Simulation summary

compound & space group & case & theory & remark & formation energy from the elements [eV atom⁻¹] \\
\hline
Ni2PCl & P3m1 & - & GGA-PBE & doubtful: it includes the strain energy of another functional's geometry & -0.1 \\
TiW3 & P2/m & - & GGA-PBE & - & -0.1 \\
CdInGaO₄ & Imma, #74 & - & MACE-MPA-0 (machine-learned potential) & - & -1.7 \\
In₂Al₂NSb₃ & Pmm2, #25 & - & vdW-DF-C09 & doubtful: it includes the strain energy of another functional's geometry & 0.0 \\
MoAg & R3̄m, #166 & - & GGA-PBE & - & 0.5 \\
Hf₃Ti₄N₇ & R3̄m, #166 & - & PET-MAD-S 1.6 (machine-learned potential) & - & -1.9 \\
Al₂NP & Pmc2₁, #26 & - & GGA-PBEsol & - & -0.9 \\
ScAlN2 & R-3m & R-3m order with 12% unlike pairs & r²SCAN & - & -1.8 \\
Cd2SeTe & P-4m2 & - & GGA-PBE & - & -0.5 \\
InGaAs2 & P3m1 & - & GGA-PBEsol & - & -0.2 \\
Pb3C2Ge & P3m1 & - & MACE-MPA-0 (machine-learned potential) & - & 1.1 \\
LiMnTiO₄ & C2/c, #15 & - & PBE+U & - & -2.7 \\
TiMoRu₃Ni₃ & P4mm, #99 & - & BLYP & doubtful: it includes the strain energy of another functional's geometry & -0.2 \\
Fe₂Co₃Ni₃ & P4mm, #99 & - & GGA-PBEsol & - & 0.0 \\
WVSe₃Te & P3m1, #156 & - & GGA-PBEsol & doubtful: it includes the strain energy of another functional's geometry & -0.5 \\
Sc5YN6 & P2/m & - & SevenNet-l3i5+D3(BJ) (machine-learned potential) & - & -2.0 \\